CoBiSeO6 (P-31c, no. 163) was studied in r²SCAN+U, where its electric field gradient (EFG) Vzz at bismuth nuclei equals -18.5 ×10²¹ V/m², its asymmetry parameter η of the Bi EFG tensor equals 0.00, its Bi NQCC (absolute value) equals 188 MHz, its maximum bismuth nuclear quadrupole resonance (NQR) frequency equals 31.4 MHz, its electric field gradient (EFG) Vzz at cobalt nuclei equals 0.058 ×10²¹ V/m² and its asymmetry parameter η of the Co EFG tensor equals 0.00.

Within DFT (r2SCAN), WMn2Si (Fm-3m, no. 225) is found to have a mean net atomic charge of Mn from Bader analysis of -0.08 e, a mean net atomic charge of W from Bader analysis of 0.38 e and a mean net atomic charge of Si from Bader analysis of -0.21 e.

WZrO4 (I41/amd, no. 141) was studied in r²SCAN+U, where its absolute difference between majority- and minority-spin VBM energies equals 1.16 eV and its opposite-spin conduction band edge above the CBM equals 0.10 eV.

ordered Ba0.5Sr0.5Ir (Amm2, no. 38) was studied in DFT (r2SCAN), where its Sr NQCC (absolute value) equals 30.7 MHz and its maximum strontium nuclear quadrupole resonance (NQR) frequency equals 4.93 MHz.

Within DFT (r2SCAN), MgY2S4 (Pnma, no. 62) is found to have an electric field gradient (EFG) Vzz at magnesium nuclei of -0.88 ×10²¹ V/m², an asymmetry parameter η of the Mg EFG tensor of 0.51, a Mg NQCC (absolute value) of 4.23 MHz and a maximum magnesium nuclear quadrupole resonance (NQR) frequency of 1.21 MHz.

Within DFT (r2SCAN), Al4IrRh2Co (R-3m, no. 166) is found to have a total DOS at the Fermi energy calculated with SOC of 0.29 per eV per atom and a spin-orbit-corrected cohesive energy E_coh of 5.45 eV per atom.

Within r²SCAN+rVV10, InSc2Te4 (Cmcm, no. 63) is found to have a wavelength at the reflectance minimum of 740 nm and a dip reflectance of 38 %.

Within r²SCAN+rVV10, GaGeS (R-3m, no. 166) is found to have an average atomic basin volume of gallium from Bader analysis of 15.3 Å³, an average atomic basin volume of germanium from Bader analysis of 21.4 Å³ and an average atomic basin volume of sulfur from Bader analysis of 29.7 Å³.